Simulation summary

At the r²SCAN+rVV10 level, P42/nmc tetragonal HfO2, Y on 6.25% of cation sites, compensating O vacancies on 1.56% of O sites (on a (001) polar-phase template at -3% epitaxial strain, in its own energetically favored orientation, one Hf30Y2O63 quasirandom configuration) shows a mean Born charge of yttrium of 3.96 e, a mean Born charge of hafnium of 5.26 e and a mean Born charge of oxygen of -2.63 e. According to r²SCAN+rVV10, tetragonal (P42/nmc) Hf0.5Zr0.5O2 with Y on 6.25% of the cation sites and compensating vacancies on 1.56% of the O sites (clamped to the polar phase's (001) plane at +1% biaxial strain, in its own lowest orientation, one quasi-random Hf15Zr15Y2O63 cell) (remark: the tetragonal cell is distorted, and is tetragonal only on average) has a mean Born charge of yttrium of 3.96 e, a mean Born charge of hafnium of 5.21 e, a mean Born charge of zirconium of 5.31 e and a mean Born charge of oxygen of -2.63 e. At the r²SCAN+rVV10 level, polar orthorhombic ZrO2 (space group 29) with cation-site Y at 6.25% and compensating O vacancies on 1.56% of the O sublattice ((001) epitaxial film, +2% biaxial strain, alloy modeled by one Zr30Y2O63 SQS) shows a mean Born charge of yttrium of 3.97 e, a mean Born charge of zirconium of 5.33 e and a mean Born charge of oxygen of -2.67 e.